Computed values

Within PBE, Cl–Si–O–Si–H dimers is found to have a strain plus steric repulsion energy of 0.13 eV per dimer.
Within VASP (PBEsol with hybrid band edges), BP grown in a hydrogen ambient (10^−1 bar, 1100 °C, anion share 0.5) with Be at a doping level of 10^19 cm⁻³ and given a post-growth anneal at 600 °C is found to have a log10 hole carrier concentration (cm-3) of 18.76 and a supersaturation Δμ of 0.0536 eV.
Within r2SCAN, Li7Al3O8 [#2] is found to have a ΔHf of -2.6 eV atom⁻¹.
Ga-doped Ge (10^20 cm⁻³) grown at 650 °C was studied in VASP (PBEsol with hybrid band edges) (remark: in holes, at the solubility limit), where its log10 of the doping limit in cm⁻³ equals 20.44.
Within HSE06, SnAs2O7 [#148] is found to have a theoretical band gap of 4.8 eV.
Within an estimate of Eu²⁺'s light (r2SCAN+U ΔSCF and a learned potential's force constants), CaSiN2 [I-42d] is found to have an estimated Stokes shift of divalent europium luminescence of 0.19 eV and an estimated Eu²⁺ emission bandwidth at 300 K of 178 meV.
Within PBE, CaTaB4 [#191] is found to have a calculated density of 7.02 g cm⁻³, an E_compound − E_competing phases of -25 meV/atom, a cohesive energy of the solid of 6.39 eV atom⁻¹ and a total DOS at the Fermi energy of 0.31 per eV per atom.
LiAgI2 [#141] was studied in r2SCAN+rVV10, where its calculated density equals 5.55 g cm⁻³, its E_compound − E_competing phases equals 18 meV/atom and its cohesive energy of the solid equals 2.71 eV atom⁻¹.
Within HSE06, Zn2P2S6 (zinc hexathiohypodiphosphate) [#12] is found to have a theoretical band gap of 3.1 eV. As measured, it has an optical gap of 3.4 eV.
Within r2SCAN, Nb2FeNiSi2 [#122] is found to have a net magnetization of 0.0 μB/atom.
LiIrSe2 [#156] was studied in HSE06, where its theoretical band gap equals 1.9 eV.
GaAs, doped with 10^19.3 cm⁻³ Be, grown at 750 °C with anion share 0.6 was studied in our DFT code (r2SCAN) (remark: in holes, at the solubility limit), where its log10 of the doping limit in cm⁻³ equals 20.64.